{"compound": "surface reaction CH3CH2CH3* → CH3CH2CH2* + H* on the Al-terminated γ-TiAl(110) surface", "method": "harmonic transition-state theory on rev-vdW-DF2", "remark": "this method missed its lab check on barriers", "log10 k_fwd (s⁻¹) at 200 °C": -2.2, "log10 k_fwd (s⁻¹) at 300 °C": 0.2, "log10 k_fwd (s⁻¹) at 400 °C": 2.0, "log10 γ at 300 °C, γ = reaction probability per gas-surface collision": -12.7}
{"compound": "the gas-phase dissociative ionization e⁻ + Ga(allyl)Me → Ga(allyl) + CH3⁺ + 2 e⁻", "method": "r2SCAN-D4//ωB97X-D3(BJ)", "remark": "not checked against measurements", "0 K thermochemical threshold energy [eV]": 11.26}
{"compound": "Cl substituting for Cu at the coincidence interface of Al-terminated θ-CuAl2(001) with O-terminated α-quartz SiO2(0001)", "system": "one solute atom per 1.08 nm², matched at 3:5 surface cells, rotated by 15°, SiO2 strained by 3.5% and -0.4%", "method": "RPBE", "remark": "the same calculation in r2SCAN missed its lab check; an idealized interface, with no sites tried inside the SiO2; the partner has distorted; a lower structure may exist; the conductor would break within itself first; the fracture surfaces are metastable; the bare oxygen-rich face may have a lower form", "effect of solute on work of separation, per solute atom, Rice-Wang (positive = cohesion-enhancing, negative = embrittling), CuAl2-side fracture surface carrying the solute [eV]": -0.09}
{"compound": "α-Al2O3", "space_group": "No. 167", "system": "substitutional Ge impurity at the Al site, charge -2, spin 1/2, about C3 symmetry, nucleus: Al with 6 O at 1.87 to 2.06 Å, 2.94 Å from the atom with the most spin", "method": "DD-PBE0 on HSE06 geometries", "remark": "this charge is never the stable one; the isotropic part lacks core polarization", "²⁷Al isotropic hyperfine coupling constant [MHz]": 34.6, "axial part b of the aluminum-27 hyperfine interaction (A∥ = A_iso + 2b) [MHz]": 5.21}
{"compound": "4H-polytype SiC, (000-1) surface with bilayer steps, remaining dangling bonds terminated by H", "system": "reaction SiH3* → SiH2* + H* (decomposition of an adsorbed fragment; the group's H moves to a surface Si atom that is two bonds from its site) at two neighbouring atoms of a step's edge (Si-SiH3 and bare Si), 2.62 nm² slab cell", "method": "ωB97M-V//r2SCAN+rVV10 with a CCSD(T) cluster correction", "remark": "not checked against measurements", "reaction energy (ΔE_rxn) [eV]": -0.12}
{"compound": "aqueous oxidation of the Si-C bond of SiF3-CH3 (a cluster model of a low-k organosilicate) by H2O2 with F⁻", "system": "+3 explicit H2O, [preassociated etchant] = 1 M, stepwise oxidation", "method": "PBE0-D3(BJ)/SMD//B3LYP-D4", "remark": "this method missed its lab check", "G(reactant complex) − G(separated reactants) at 25 °C [kJ/mol]": 28.5, "activation free energy ΔG‡ from the isolated reactants to TS1 at 25 °C (H transfer with formation of the Si-O bond) [kJ/mol]": 38.7, "ΔG of the adduct intermediate with respect to the separate reactants at 25 °C [kJ/mol]": 26.5, "Gibbs energy of the second transition state relative to the separated reactants (Si-O forms, C-O forms, Si-C breaks, O-O breaks and H transfer, 25 °C) [kJ/mol]": 122.9, "Gibbs free energy change from the separated reactants to the product complex at 25 °C [kJ/mol]": -343.3}
{"compound": "monoanion [Au(SO3)(H2O)]⁻ in water solution", "system": "linear, singlet, ligand bound by 1 S; ligand, in any protonation state: sulfite", "method": "B3LYP-D4/C-PCM with no outer waters", "highest harmonic vibrational frequency [cm^-1]": 3791}
{"compound": "gallium zinc oxide (amorphous, 5 Ga per 1 Zn)", "system": "O atom (bonded to 2 Ga and 1 Zn at 1.82 to 2.05 Å) (the lower in coupling of 2 such), quenched sample no. 2, free of defects", "method": "LAK on r2SCAN geometries", "remark": "such values missed their lab check; a learned potential made the glass", "¹⁷O quadrupolar coupling constant C_Q [MHz]": 5.11}
{"compound": "surface step CCHCHCHCCHCH2CO* + O* → CCHCHCHCCCH2CO* + OH* on the (211) face of rhodium", "method": "optB88-vdW//rev-vdW-DF2", "remark": "not checked against measurements", "reaction energy with each species adsorbed separately [eV]": -0.16}
{"compound": "amorphous In-Ga-Zn oxide (In:Ga:Zn = 2:1:1)", "system": "O atom (bonded to 2 In and 2 Zn; 3.13 Å from the defect) at an O vacancy holding two H (charge 0; as two H on metals; the missing O was bonded to 2 In and 2 Zn; nearest metals Zn at 2.0 Å, In at 2.1 Å, In at 2.2 Å, Zn at 2.5 Å and Zn at 3.4 Å)", "method": "LAK on r2SCAN geometries", "remark": "such values missed their lab check; a learned potential made the glass; the sign means little, as η is near 1", "¹⁷O quadrupolar coupling constant C_Q [MHz]": -1.96}
{"compound": "amorphous In-Ga-Zn oxide (In:Ga:Zn = 1:3:6)", "system": "O atom (neighbours Ga at 1.84 Å (which has 4 O), Zn at 1.89 Å (3 O), In at 2.06 Å (5 O); 2.56 Å from the defect) at an O vacancy (charge +2; the missing O was bonded to 1 In and 3 Zn; nearest metals Zn at 2.2 Å, In at 2.4 Å, Zn at 2.8 Å, Ga at 3.0 Å and Zn at 3.0 Å)", "method": "r2SCAN with a full core hole", "remark": "such values missed their lab check; a learned potential made the glass", "ΔE_onset (O K-edge XAS, relative to the same atom without the defect) [eV]": 0.20, "O K-edge XANES centroid shift (same atom, with defect minus without) [eV]": -0.26}
{"compound": "an adlayer of CH3O on Mo(321)", "system": "1.11 nm² cell", "method": "rev-vdW-DF2", "work function at a coverage of 11.7 per nm² [eV]": 2.31, "Δq_Bader per adsorbate (mean, negative for electron gain) at 11.7 nm⁻² [e]": -0.62}
{"compound": "amorphous In-Ga-Zn-O (In:Ga:Zn = 1:1:2)", "system": "O atom (bonded to 2 In and 2 Zn; 3.68 Å from the defect) at an O vacancy holding two H (charge +2; as one H on metal and a hydroxyl; the missing O was bonded to 3 In and 1 Zn; nearest metals Zn at 1.9 Å, In at 2.0 Å, In at 2.3 Å, In at 2.9 Å and Zn at 3.7 Å)", "method": "r2SCAN", "remark": "such values missed their lab check; a learned potential made the glass", "¹⁷O quadrupolar coupling constant C_Q [MHz]": -2.41, "electric field gradient asymmetry parameter": 0.18}
{"compound": "gas-phase ligand exchange Ru(EtCp)(dmpd) + AlH3 → RuH(dmpd) + AlH2(EtCp)", "system": "dmpd: 2,4-dimethylpentadienyl", "method": "transition-state theory with Eckart tunneling on ωB97M-V//ωB97X-D3(BJ)", "remark": "not checked against measurements; in ωB97M-V at 300 °C it's limited by the products' separation, so only an upper bound; one step's saddle wasn't found in DFT", "log₁₀ reaction probability per collision (100 °C, high-pressure limit)": -27.7, "log₁₀ reaction probability per collision (200 °C, high-pressure limit)": -21.2, "log₁₀ reaction probability per collision (300 °C, high-pressure limit)": -17.0, "log₁₀ reaction probability per collision (400 °C, high-pressure limit)": -14.0}
{"compound": "adsorbed CH3CHCHC on the silicon-terminated (210) surface of TiSi (indexed with b < c < a)", "method": "rev-vdW-DF2", "remark": "this method missed its lab check", "ΔE_f [CH4(g)/H2(g) reference] [eV]": 3.45}
{"compound": "gaseous Se(vinyl)", "system": "name: vinylselenium", "method": "ωB97M-V without VV10//ωB97X-D3(BJ)", "electric dipole moment [D]": 1.79}
{"compound": "fully strained (unrelaxed in-plane) epitaxial Al layer on Au(111)", "method": "r2SCAN+rVV10", "biaxial misfit strain relative to the film's own fcc (111) plane (tensile positive) [%]": 2.8}
{"compound": "one H atom captured in an O vacancy in a-InGaZnO_x (In:Ga:Zn = 1:4:1)", "system": "charge +1, H coordinated by 2 Ga (1.55 Å, 2.16 Å), nearest-neighbour O of H at 2.58 Å", "method": "r2SCAN", "remark": "a learned potential made the glass; this method's wavenumbers just missed their lab check", "maximum harmonic vibrational wavenumber of H [cm^-1]": 1920, "Bader charge of H [e]": -0.42}
{"compound": "CoSi", "space_group": "P213", "system": "C trapped at a vacancy of Co", "method": "PBEsol on rescaled r2SCAN geometries", "remark": "not checked against measurements", "log10 of the vacancy-to-host-atom ratio at which half of the carbon is trapped at 100 °C": -11.6, "log10 of the vacancy-to-host-atom ratio at which half of the carbon is trapped at 400 °C": -6.8, "log10 of the vacancy-to-host-atom ratio at which half of the carbon is trapped at 800 °C": -4.5}
{"compound": "In grain boundary diffusion along the Σ9 (221)[1-10] symmetric tilt boundary in fcc Cu", "method": "PBEsol", "remark": "the same calculation in r2SCAN missed its lab check", "segregation energy from the Cu lattice interior, most stable bulk site as reference (negative = stable segregation) [eV]": -0.48}
{"compound": "2-atom Ru cluster on Cl-covered Si(100)-(2×1), each dimer atom bearing one Cl", "system": "lowest-energy structure found, surface reactions included", "method": "r2SCAN+rVV10", "remark": "may include a change of the surface itself; an atom lies within the surface; it reacts with the surface, and a lower structure may well be missing", "shortest Ru-Ru bond length in the cluster [Å]": 2.65, "closest contact with a surface Si atom [Å]": 2.25, "net Hirshfeld spin moment of the cluster [μ_B]": 0.0, "cluster adhesion energy referenced to the unrelaxed gas-phase cluster in its supported shape (positive means bound) [eV]": 8.14}
{"compound": "free pair of neutral platinum and mercury atoms", "system": "lowest-energy state found, classical scattering from the repulsive branch, as a function of c.m. collision energy", "method": "scalar-relativistic r2SCAN", "remark": "not checked against measurements", "cross section for momentum transfer at an energy of 100 eV [Å²]": 5.95, "cross section for momentum transfer at an energy of 300 eV [Å²]": 3.97, "cross section for momentum transfer at an energy of 1000 eV [Å²]": 2.34, "cross section for momentum transfer at an energy of 3000 eV [Å²]": 1.36}
{"compound": "S in place of one Al atom 2.8 Å below the Al-terminated RuAl(100) surface", "method": "RPBE on rescaled rev-vdW-DF2 geometries", "remark": "the same calculation in rev-vdW-DF2 missed its lab check on pure metals", "E_f(S_Al) referenced to H2S(g) − H2(g) and solid Al [eV]": 2.39, "ΔE_seg (this site minus the equivalent site at 5.8 Å depth) [eV]": 0.38}
{"compound": "gaseous AlF3(OMe2)", "system": "name: (dimethyl ether)trifluoroaluminium", "method": "B2GP-PLYP-D3(BJ)//ωB97X-D3(BJ)", "remark": "not checked against measurements; the ion is at best metastable", "VDE of the anionic complex of weakly interacting fragments [eV]": 2.41}